Calculated properties

formula & space group & case & functional & remark & result \\
\hline
a free-standing (100) film of 6 cation layers cut from polar orthorhombic (Pca21) HfO2 & - & polar axis c, at +3% biaxial strain, bare & r²SCAN+rVV10 & not checked against measurements; it may have no barrier to the lower form; only metastable; the k-mesh can miss a band edge & ionisation energy (mean of both faces) 7.42 eV; electron affinity (mean of both faces) 2.98 eV; theoretical band gap (counting any surface states) 4.44 eV \\
monoclinic (P21/c) Hf0.5Zr0.5O2 with Al on 6.25% of the cation sites, Sc on 6.25% of the cation sites and compensating vacancies on 3.12% of the O sites & - & stress-free, one quasi-random Hf14Zr14Al2Sc2O62 cell & DFT-LDA & - & mean static permittivity (at fixed strain) 18.1; lowest principal static permittivity (at fixed strain) 15.3; middle principal static permittivity (at fixed strain) 18.5; highest principal static permittivity (at fixed strain) 20.5 \\
zinc-blende AsGa & - & $\mathrm{O_{i}}$, lowest-energy configuration for each charge state & HSE & - & transition level above the valence band top at a hydrostatic volume change of -1.5% (0/-2) 1.247 eV; transition level above the valence band top at -2% biaxial strain in the (001) plane in the most favourable orientation (0/-2) 1.162 eV; transition level above the valence band top at -1% strain under uniaxial stress along [110] in the most favourable orientation (0/-2) 1.218 eV \\
amorphous InGaZnO4 & - & O atom (bonded to 1 In and 3 Zn; 3.94 Å from the defect) at an O vacancy holding two H (charge 0; as two H on metals; the missing O was bonded to 1 In, 1 Ga and 1 Zn; nearest metals Ga at 1.8 Å, Zn at 2.2 Å, In at 2.3 Å, Zn at 2.8 Å and Ga at 3.6 Å) & HSE06 on r²SCAN geometries & such values missed their lab check; a learned potential made the glass; includes a lasting rearrangement of the glass & quadrupole coupling C_Q of ¹⁷O 1.70 MHz \\
Al$_{2}$O$_{3}$/In$_{0.5}$Ga$_{0.5}$As(110) & - & As atom (bonded to 2 Ga at 2.42 to 2.49 Å and 1 In at 2.56 Å; 0.8 Å into the In0.5Ga0.5As from the interface) in a stack & HSE & one small model of the interface; the alloy is an ordered stand-in & intrinsic-atomic-orbital (IAO) charge of As (ground state) -0.29 e \\
OH-terminated amorphous SiO$_{2}$ (4.1 OH nm⁻²) & - & (1,3-cyclohexadiene)(p-cymene)ruthenium adsorbed, A = 1.45 nm², P = 10 Pa & transition-state theory on rev-vdW-DF2//r²SCAN+rVV10 & not checked against measurements; one patch of a glass that a learned potential made; the slab has a lower form & log10 of the equilibrium fractional coverage by the intact molecule, ignoring reactions (250 °C) -5.4 \\
decomposition of surface-bound CH$_{3}$C(CH$_{2}$)(CH$_{3}$)N to surface-bound CH$_{3}$C(CH$_{2}$)CH$_{3}$ and nitrogen adatom on W(110) & - & - & harmonic transition-state theory on RPBE//rev-vdW-DF2 & - & log10 of the forward rate constant in s⁻¹ (200 °C) 6.0; log10 of the forward rate constant in s⁻¹ (300 °C) 7.3; log10 of the forward rate constant in s⁻¹ (400 °C) 8.2; log10 of the backward rate constant in s⁻¹ (300 °C, per site at unit coverages) 2.1 \\
NV$_{2}$ & P$\bar{3}$1m, No. 162 & one H atom captured by the N monovacancy, most favorable of the nonequivalent N sites, H in 6-fold V coordination, counting the cost of creating the vacancy, chemical potentials of H from gaseous H$_{2}$ and of N from its elemental phase & r²SCAN+rVV10 on rescaled r²SCAN geometries & not checked against measurements & solution energy (without zero-point energy) 3.07 eV; solution energy (with zero-point energy from r2SCAN) 3.12 eV \\